First-principles data

At the RPBE on rescaled r²SCAN geometries level, S in an interstitial position in C1 Mo2 (space group Pbcn) (S pushes one C aside and takes its lattice position, S2 atmosphere at 1 bar, barring compound formation) (remark: not checked against measurements; the lowest interstitial has a host atom off its site, which may take a high barrier to reach; in the undisturbed crystal it would dissolve less, bind to vacancies more strongly and perhaps move faster) shows a log10 of the solubility in S atoms per host atom (100 °C) of -41.4, a log10 of the solubility in S atoms per host atom (400 °C) of -25.2 and a log10 of the solubility in S atoms per host atom (800 °C) of -17.6.
At the RPBE on rescaled r²SCAN geometries level, S in an interstitial position in Mo1 N1 (space group Pnma) (host N forced off its site and replaced there by S, exposed to 1 bar H2S + 1 bar H2, compound formation suppressed) (remark: not checked against measurements; the defect's cell may have distorted, which slightly raises its energy; the small cell strains the interstitial, raising its energy) shows a log10 of the solubility in S atoms per host atom (100 °C) of -61.2, a log10 of the solubility in S atoms per host atom (400 °C) of -35.2 and a log10 of the solubility in S atoms per host atom (800 °C) of -23.0.